When Fe3AlGe (R-3m) is calculated with DFT-HSE06, the density of states within about 0.2 eV of the Fermi energy is 0.274 states/eV per atom, the DOS spin polarization near EF is 1.96 % and the largest local magnetic moment (spin contribution) is 2.675 Bohr magnetons.

We ran DFT-r2SCAN on Ga2LaGe2(11-20) surface (#164) (8.8 Å thin film) and found that its density of states within about 0.2 eV of the Fermi energy is 0.529 states/eV per atom.